amorphous InGaZnO4, In atom (with a share of the trapped electrons; neighbours O at 2.18, 2.24 and 2.40 Å; nearest metal Ga at 2.77 Å; 2.56 Å from the defect) at an O vacancy holding one H (charge -1; as H on metal; the missing O was bonded to 1 In, 1 Ga and 1 Zn; nearest metals Ga at 1.8 Å, Zn at 2.1 Å, In at 2.6 Å, Zn at 2.7 Å and Zn at 3.3 Å) by HSE06 on r2SCAN geometries (remark: such values missed their lab check, which had only other elements; a learned potential made the glass; it may ionize in a larger cell; metals trap two of the electrons, and in HSE06 such forms are almost never as stable as charge +1; includes a lasting rearrangement of the glass) => quadrupole coupling C_Q of ¹¹⁵In -371 MHz, field-gradient asymmetry η 0.79
amorphous 5:1:6 indium-gallium-zinc oxide, In atom (bonded to 5 O; 3.46 Å from the defect) at interstitial H (charge -1; as H on metal; nearest metals In at 1.8 Å, Zn at 2.2 Å, Zn at 2.5 Å, Zn at 3.2 Å and In at 3.3 Å) by HSE06 on r2SCAN geometries (remark: such values missed their lab check, which had only other elements; a learned potential made the glass; usually not the lowest form at this charge) => quadrupole coupling C_Q of ¹¹⁵In 187 MHz
amorphous In-Ga-Zn oxide (In:Ga:Zn = 1:3:6), In atom (neighbours O at 2.15, 2.18, 2.18, 2.18, 2.27 and 2.42 Å; nearest metal Zn at 3.14 Å; 2.69 Å from the defect) at interstitial H (charge +1; as a hydroxyl; nearest metals Zn at 2.5 Å, Zn at 2.7 Å, In at 2.7 Å, Zn at 2.7 Å and Ga at 2.8 Å) by LAK on r2SCAN geometries (remark: such values missed their lab check, which had only other elements; a learned potential made the glass; includes a lasting rearrangement of the glass) => quadrupole coupling C_Q of ¹¹⁵In 210 MHz, field-gradient asymmetry η 0.65
amorphous In-Zn-O with In:Zn = 1:1, In atom (bonded to 6 O; 3.85 Å from the defect) at interstitial H (charge -1; as a hydroxyl; nearest metals Zn at 2.3 Å, In at 2.5 Å, In at 2.6 Å, In at 2.8 Å and In at 2.8 Å) by HSE06 on r2SCAN geometries (remark: such values missed their lab check, which had only other elements; a learned potential made the glass; metals trap two of the electrons, and in HSE06 such forms are almost never as stable as charge +1; includes a lasting rearrangement of the glass) => quadrupole coupling C_Q of ¹¹⁵In 106 MHz
amorphous 1:1:2 indium-gallium-zinc oxide, In atom (bonded to 4 O at 2.03 to 2.15 Å), quenched sample no. 4, free of defects by r2SCAN with semicore states (remark: such values missed their lab check, which had only other elements; a learned potential made the glass) => quadrupole coupling C_Q of ¹¹⁵In -266 MHz
amorphous In-Ga-Zn oxide (In:Ga:Zn = 2:1:1), In atom (bonded to 6 O at 2.10 to 2.31 Å), defect-free, quenched sample 6 by r2SCAN with semicore states (remark: such values missed their lab check, which had only other elements; a learned potential made the glass) => quadrupole coupling C_Q of ¹¹⁵In 144 MHz
amorphous In-Ga oxide (In:Ga = 1:2), In atom (bonded to 6 O; 3.96 Å from the defect) at an O vacancy (charge 0; the missing O was bonded to 1 In and 2 Ga; nearest metals Ga at 1.6 Å, Ga at 1.8 Å, In at 2.2 Å, Ga at 3.2 Å and Ga at 3.5 Å) by HSE06 on r2SCAN geometries (remark: such values missed their lab check, which had only other elements; a learned potential made the glass) => quadrupole coupling C_Q of ¹¹⁵In -343 MHz
amorphous In-Ga-O with In:Ga = 1:1, In atom (bonded to 6 O at 2.12 to 2.39 Å), quenched sample no. 2, free of defects by r2SCAN with semicore states (remark: such values missed their lab check, which had only other elements; a learned potential made the glass; the sign means little, as η is near 1) => quadrupole coupling C_Q of ¹¹⁵In 226 MHz